Q: What does DFT (r2SCAN) give for La2Au4Zn5 (Fmmm)?
A: The electric field gradient V_zz at Au is -16.3 ×10²¹ V/m² and the η_Q(Au) is 0.40.

Task: estimate the DFT (r2SCAN) result for hexagonal Pt1 Si2 Zr6 (P6̄2m).
Answer: electric field gradient V_zz at Pt 42.0 ×10²¹ V/m² and η_Q(Pt) 0.00

Q: What does DFT (r2SCAN) give for monoclinic Al4 Au2 Ca3 (C2/m)?
A: The electric field gradient V_zz at Au is 17.6 ×10²¹ V/m², the η_Q(Au) is 0.90, the abs(C_Q) for Au is 232 MHz and the highest nuclear quadrupole resonance frequency of gold is 131 MHz.

Task: estimate the DFT (r2SCAN) result for Ni12IrZn3 (P4/mmm).
Answer: electric field gradient V_zz at Ir -2.88 ×10²¹ V/m², η_Q(Ir) 0.00, abs(C_Q) for Ir 56.9 MHz and highest nuclear quadrupole resonance frequency of iridium 28.5 MHz

Q: What does r2SCAN+rVV10 give for C3H10HgI3N (P21/c)?
A: The electric field gradient V_zz at Hg is -19.6 ×10²¹ V/m² and the η_Q(Hg) is 0.95.

Task: estimate the DFT (r2SCAN) result for tetragonal Au1 La1 Rh1 Si2 (I4̄m2).
Answer: electric field gradient V_zz at La -0.56 ×10²¹ V/m², abs(C_Q) for La 2.78 MHz and highest nuclear quadrupole resonance frequency of lanthanum 0.596 MHz

Q: What does r2SCAN+U give for CuOsF7 (Imma)?
A: The electric field gradient V_zz at Os is -22.6 ×10²¹ V/m² and the η_Q(Os) is 0.21.

Q: What does DFT (r2SCAN) give for Na2PdAuIn4 (Amm2)?
A: The electric field gradient V_zz at Au is 20.0 ×10²¹ V/m² and the η_Q(Au) is 0.14.

Task: estimate the DFT (r2SCAN) result for tetragonal C4 Hg1 Mn1 N4 Se4 (I4̄).
Answer: electric field gradient V_zz at Hg 4.00 ×10²¹ V/m², η_Q(Hg) 0.00, abs(C_Q) for Hg 37.4 MHz and highest nuclear quadrupole resonance frequency of mercury 18.7 MHz

Q: What does DFT (r2SCAN) give for orthorhombic Au1 Ge2 Mn2 (Pmma)?
A: The electric field gradient V_zz at Au is 17.4 ×10²¹ V/m², the η_Q(Au) is 0.95, the abs(C_Q) for Au is 230 MHz and the highest nuclear quadrupole resonance frequency of gold is 131 MHz.

Task: estimate the r2SCAN+rVV10 result for orthorhombic Ba2 P1 (Cmce).
Answer: electric field gradient V_zz at Ba 0.53 ×10²¹ V/m², η_Q(Ba) 0.20, abs(C_Q) for Ba 3.04 MHz, highest nuclear quadrupole resonance frequency of barium 1.53 MHz, electric field gradient V_zz at P 1.01 ×10²¹ V/m² and η_Q(P) 0.03

Q: What does DFT (r2SCAN) give for La2AuZnGe2 (Pmm2)?
A: The electric field gradient V_zz at Au is 35.5 ×10²¹ V/m², the η_Q(Au) is 0.09, the abs(C_Q) for Au is 470 MHz and the highest nuclear quadrupole resonance frequency of gold is 235 MHz.

Task: estimate the DFT (r2SCAN) result for Pd4AuZn5 (P4/mmm).
Answer: electric field gradient V_zz at Au 9.31 ×10²¹ V/m², η_Q(Au) 0.00, abs(C_Q) for Au 123 MHz and highest nuclear quadrupole resonance frequency of gold 61.6 MHz

Q: What does DFT (r2SCAN) give for monoclinic Ir2 O12 Ru1 Sr6 (C2/m)?
A: The electric field gradient V_zz at Ir is -15.4 ×10²¹ V/m² and the η_Q(Ir) is 0.04.

Task: estimate the r2SCAN+rVV10 result for rhombohedral Ba2 Ir1 Rh1 (R3m).
Answer: electric field gradient V_zz at Ir 19.5 ×10²¹ V/m², η_Q(Ir) 0.00, abs(C_Q) for Ir 384 MHz and highest nuclear quadrupole resonance frequency of iridium 192 MHz

Task: estimate the DFT (r2SCAN) result for tetragonal Ga2 Ir1 Pd1 Sr1 (P4/nmm).
Answer: electric field gradient V_zz at Ir 25.2 ×10²¹ V/m² and η_Q(Ir) 0.00

Q: What does DFT (r2SCAN) give for orthorhombic Au1 Nb2 W1 (Cmmm)?
A: The electric field gradient V_zz at Au is 14.4 ×10²¹ V/m², the η_Q(Au) is 0.83, the abs(C_Q) for Au is 191 MHz and the highest nuclear quadrupole resonance frequency of gold is 106 MHz.

Q: What does r2SCAN+rVV10 give for tetragonal Br5 Hg1 K3 (I4/mcm)?
A: The electric field gradient V_zz at Hg is -7.60 ×10²¹ V/m², the η_Q(Hg) is 0.00, the abs(C_Q) for Hg is 71.2 MHz and the highest nuclear quadrupole resonance frequency of mercury is 35.6 MHz.

Task: estimate the DFT (r2SCAN) result for monoclinic Pt1 Rh2 Sn4 (C2/m).
Answer: electric field gradient V_zz at Pt -18.2 ×10²¹ V/m² and η_Q(Pt) 0.85

Q: What does DFT (r2SCAN) give for rhombohedral Ba3 Ir1 La1 O6 (R3̄c)?
A: The electric field gradient V_zz at Ir is 5.46 ×10²¹ V/m², the η_Q(Ir) is 0.00, the abs(C_Q) for Ir is 108 MHz and the highest nuclear quadrupole resonance frequency of iridium is 53.8 MHz.

Q: What does DFT (r2SCAN) give for tetragonal Al1 Nb1 Pd1 Pt1 (P4mm)?
A: The electric field gradient V_zz at Pt is -0.59 ×10²¹ V/m² and the η_Q(Pt) is 0.00.

Task: estimate the DFT (r2SCAN) result for cubic B1 Cu2 Pt6 (Fm3̄m).
Answer: electric field gradient V_zz at Pt -5.20 ×10²¹ V/m² and η_Q(Pt) 0.00

Q: What does DFT (r2SCAN) give for hexagonal In3 Pt1 Rh1 Ti3 (P6̄)?
A: The electric field gradient V_zz at Pt is 10.8 ×10²¹ V/m² and the η_Q(Pt) is 0.25.

Task: estimate the r2SCAN+rVV10 result for tetragonal Cl2 Pa2 Rb3 S5 (I4/mmm).
Answer: electric field gradient V_zz at Cl 3.12 ×10²¹ V/m², η_Q(Cl) 0.00, abs(C_Q) for Cl 6.16 MHz and highest nuclear quadrupole resonance frequency of chlorine 3.08 MHz